Calculated properties

HSE predicts that pyrite-type CdS2 has a theoretical least direct gap of 2.50 eV and a theoretical band gap with spin-orbit coupling of 2.21 eV.
r²SCAN gives Al3Ga5GeO14 (C2/m, No. 12) a theoretical least direct gap of 3.63 eV.
HSE predicts that Nb6Ba3Si4O26 (P-62m, No. 189) has a theoretical least direct gap of 3.87 eV and a theoretical band gap with spin-orbit coupling of 3.87 eV.
HSE predicts that ZnCd2CuS4 (I-42m, No. 121) has a theoretical least direct gap of 1.02 eV.
HSE predicts that W3TeS5 (R3m, No. 160) has a theoretical least direct gap of 1.18 eV and a theoretical band gap with spin-orbit coupling of 0.70 eV.
Measurements on Ga2O3 (β) find a band gap of 4.6 eV (bulk sample, REELS). Measurements on Ga2O3 (β, C2/m) find a smallest direct gap of 4.9 eV (ARPES). HSE gives gallium oxide (P61, No. 169) a theoretical least direct gap of 4.58 eV and a theoretical band gap with spin-orbit coupling of 4.52 eV.
HSE gives ordered In0.5Ga0.25Al0.25As (I-4, No. 82) a theoretical least direct gap of 1.17 eV, a theoretical band gap with spin-orbit coupling of 1.05 eV, a density of 5.10 g/cm³ and an energy above competing phases of 7 meV/atom.
HSE gives Al2BeSiAs4 (I-4, No. 82) a theoretical least direct gap of 1.81 eV, a theoretical band gap with spin-orbit coupling of 1.70 eV, a density of 3.89 g/cm³ and an energy above competing phases of 17 meV/atom.